DFT results

## ullmannite-type BiIrTe
HSE06 + spin-orbit coupling results
undoped Seebeck coefficient at 600 K: 299 uV/K
undoped Seebeck coefficient at 900 K: 150 uV/K

## Zn5Te4Se (P3m1)
HSE06 + spin-orbit coupling results
undoped Seebeck coefficient at 600 K: -350 uV/K
undoped Seebeck coefficient at 900 K: -279 uV/K

## HgCdS2 (P3m1)
HSE06 + spin-orbit coupling results
thermopower S (undoped, a direction, 900 K): -469 uV/K
undoped thermopower at 900 K with ∇T along c: -553 uV/K

## BaCdAsF (P4/nmm)
HSE06 + spin-orbit coupling results
thermopower S (undoped, a direction, 900 K): -325 uV/K
undoped thermopower at 900 K with ∇T along c: -957 uV/K

## BiCuOS (P4/nmm)
HSE06 + spin-orbit coupling results
undoped Seebeck coefficient at 600 K: -418 uV/K
undoped Seebeck coefficient at 900 K: -319 uV/K

## MgGe2Se3 (Immm)
HSE06 + spin-orbit coupling results
thermopower S (undoped, a direction, 600 K): 43 uV/K
thermopower S (undoped, a direction, 900 K): 81 uV/K
undoped b-axis Seebeck coefficient at 600 K: -116 uV/K
undoped b-axis Seebeck coefficient at 900 K: -98 uV/K
undoped thermopower at 600 K with ∇T along c: 229 uV/K
undoped thermopower at 900 K with ∇T along c: 110 uV/K

## PbHfS3 (Pnma)
r²SCAN + spin-orbit coupling results
thermopower S (undoped, a direction, 900 K): -319 uV/K
undoped b-axis Seebeck coefficient at 900 K: -335 uV/K
undoped thermopower at 900 K with ∇T along c: 660 uV/K

## Ag2MgGeSe4 (I-4)
r²SCAN + spin-orbit coupling results
remark: The undoped crystal's own electrons and holes change the coefficient by 10 μV/K or more up to 10¹⁸ per cm³ at 900 K, and the second set's often at heavier doping and lower temperature too. Those values hang on the gap, and on giving electrons and holes the same relaxation time. r2SCAN usually makes a gap too narrow. HSE06 gives these bands a gap of 1.54 eV
undoped Seebeck coefficient at 600 K: -633 uV/K
undoped Seebeck coefficient at 900 K: -438 uV/K

## AgSnSbS4 (Imma)
HSE06 + spin-orbit coupling results
thermopower S (undoped, a direction, 300 K): -621 uV/K
thermopower S (undoped, a direction, 600 K): -303 uV/K
thermopower S (undoped, a direction, 900 K): -212 uV/K
undoped b-axis Seebeck coefficient at 300 K: -508 uV/K
undoped b-axis Seebeck coefficient at 600 K: -237 uV/K
undoped b-axis Seebeck coefficient at 900 K: -164 uV/K

## irarsite (IrAsS) (P213)
r²SCAN + spin-orbit coupling results
undoped Seebeck coefficient at 900 K: 155 uV/K

## Ge7Si9 (P1)
r²SCAN + spin-orbit coupling results
remark: The undoped crystal's own electrons and holes change the coefficient by 10 μV/K or more up to 10¹⁹ per cm³ at 900 K, and the second set's often at heavier doping and lower temperature too. Those values hang on the gap, and on giving electrons and holes the same relaxation time. r2SCAN usually makes a gap too narrow. HSE06 gives these bands a gap of 1.00 eV
undoped Seebeck coefficient at 600 K: 27 uV/K
undoped Seebeck coefficient at 900 K: 37 uV/K

## Ca4GeSi (R-3m)
r²SCAN + spin-orbit coupling results
remark: The undoped crystal's own electrons and holes change the coefficient by 10 μV/K or more up to 10¹⁹ per cm³ at 600 K and up to 10²⁰ at 900 K, and the second set's often at heavier doping and lower temperature too. Those values, of which some even have their sign reversed, hang on the gap, and on giving electrons and holes the same relaxation time. r2SCAN usually makes a gap too narrow. HSE06 gives these bands a gap of 0.99 eV
thermopower S (undoped, a direction, 600 K): -491 uV/K
thermopower S (undoped, a direction, 900 K): -347 uV/K
undoped thermopower at 600 K with ∇T along c: -518 uV/K
undoped thermopower at 900 K with ∇T along c: -359 uV/K